First-principles data

Q: What does DFT (PBEsol) give for the lanthanum lutetium oxide LaLuO3 (space group Pnma) (+2% uniaxial strain parallel to [100])?
A: The lowest zone-centre optic mode frequency (negative when imaginary) is 71.20 cm^-1, the average high-frequency dielectric constant is 4.778 and the n_avg (long-wavelength limit, mean over directions) is 2.186.

Task: estimate the HSE06 hybrid DFT result for the Ca-Cu-Ga compound Ca2CuGa (space group Fm-3m).
Answer: lowest zone-centre optic mode frequency (negative when imaginary) 57.39 cm^-1

Task: estimate the r2SCAN+D3(BJ)-ATM result for LiAgSc2S4 (space group I-4).
Answer: lowest zone-centre optic mode frequency (negative when imaginary) 51.23 cm^-1, average high-frequency dielectric constant 5.191, n_avg (long-wavelength limit, mean over directions) 2.278 and optical birefringence (extraordinary minus ordinary) 0.006

Task: estimate the HSE06 hybrid DFT result for the Sr-Ag-Ga compound SrAg2Ga (space group R-3m) (-0.8% uniaxial strain parallel to [1-100]).
Answer: lowest zone-centre optic mode frequency (negative when imaginary) 44.69 cm^-1

Task: estimate the DFT (PBEsol) result for Y2CN2O2 (space group P63/mmc).
Answer: lowest zone-centre optic mode frequency (negative when imaginary) 17.57 cm^-1, average κ_L at 300 K 8.247 W/mK, phonon thermal conductivity perpendicular to the c-axis at 300 K 10.11 W/mK and mean phonon thermal conductivity κ_ph at 300 K, excluding phonon-isotope scattering 8.249 W/mK

Q: What does HSE06 hybrid DFT give for the Ni-Au-In compound NiAuIn2 (space group P-3m1)?
A: The lowest zone-centre optic mode frequency (negative when imaginary) is 102.7 cm^-1.

Q: What does DFT (PBEsol) give for the scandium carbide Sc3C2 (space group R-3m) (fixed Sc3N2 cell)?
A: The lowest zone-centre optic mode frequency (negative when imaginary) is 142.8 cm^-1.

Task: estimate the r2SCAN+rVV10 result for 1T-MoTe2 (fixed VTe2 cell).
Answer: lowest zone-centre optic mode frequency (negative when imaginary) 116.8 cm^-1

Task: estimate the DFT (PBEsol) result for the hafnium cobalt phosphide HfCoP (space group P-62m).
Answer: lowest zone-centre optic mode frequency (negative when imaginary) 122.8 cm^-1

Q: What does SevenNet-l3i5 (machine-learned potential) give for the Sr-Pt-Zn compound SrPt2Zn3 (space group P6/mmm)?
A: The lowest zone-centre optic mode frequency (negative when imaginary) is 78.65 cm^-1.

Q: What does SevenNet-0 (machine-learned potential) give for CaAs2 (space group Cmcm) (remark: doubtful: it relaxed to a cell whose proportions differ from the given one's by over 8%)?
A: The lowest zone-centre optic mode frequency (negative when imaginary) is -142.7 cm^-1.

Q: What does DFT (PBEsol) give for the Mn-Pt compound MnPt5 (space group Cmmm) ((010)-plane biaxial strain: -2%)?
A: The lowest zone-centre optic mode frequency (negative when imaginary) is 95.58 cm^-1.

Q: What does r2SCAN meta-GGA give for the copper aluminum tin oxide CuAlSn2O6 (space group R3) (at a pressure of 8 GPa)?
A: The lowest zone-centre optic mode frequency (negative when imaginary) is 103.7 cm^-1.

Task: estimate the r2SCAN+D3(BJ) result for MgCsSbBr6 (space group P312).
Answer: lowest zone-centre optic mode frequency (negative when imaginary) 26.18 cm^-1, average high-frequency dielectric constant 3.257, n_avg (long-wavelength limit, mean over directions) 1.805 and optical birefringence (extraordinary minus ordinary) -0.188

Q: What does rVV10 give for LaH2I (space group R-3m) (shear strain of +4.5% between the [11-20] and [1-100] directions)?
A: The lowest zone-centre optic mode frequency (negative when imaginary) is 35.53 cm^-1.

Task: estimate the PET-OMAD-S (machine-learned potential) result for the Ir-Al compound IrAl5 (space group Pmmm) ((010)-plane biaxial strain: +2.4%).
Answer: lowest zone-centre optic mode frequency (negative when imaginary) 108.0 cm^-1